Computed values

Crystal	Space group	Case	Functional	Remark	Equilibrium activation energy of diffusion by vacancies, from its most stable site [eV]
rhenium	#194	Na in solid solution	RPBE on r²SCAN geometries	the same calculation in r2SCAN missed its lab check on differences between solutes	4.18
hafnium	#194	Na in solid solution	PBEsol on r²SCAN geometries	the same calculation in r2SCAN missed its lab check on differences between solutes	3.19
Au	Fm-3m	dissolved Al	PBEsol on r²SCAN geometries	the same calculation in r2SCAN missed its lab check on differences between solutes	1.10
titanium	#194	Bi in solid solution	optB86b-vdW on r²SCAN geometries	the same calculation in r2SCAN missed its lab check on differences between solutes	2.40
copper	#225	Rh in solid solution	RPBE on r²SCAN geometries	the same calculation in r2SCAN missed its lab check on differences between solutes	2.09
ruthenium	#194	Rh in solid solution	r²SCAN	this method missed its lab check on differences between solutes	5.04
molybdenum	#229	Os in solid solution	optB86b-vdW on r²SCAN geometries	the same calculation in r2SCAN missed its lab check on differences between solutes	3.70
silver	#225	K in solid solution	PBEsol on r²SCAN geometries	the same calculation in r2SCAN missed its lab check on differences between solutes	1.29